Simulation summary

formula, symmetry, case, functional, remark, result
Ag1 Sb1 Te1, Pnma, neutral Ag vacancy, r2SCAN, -, vacancy-induced change in total magnetic moment 0.00 μB
Fe1 Ge1 Mn1, P3m1, -, r2SCAN, the magnetic order is undecided, net magnetization 1.98 μB per atom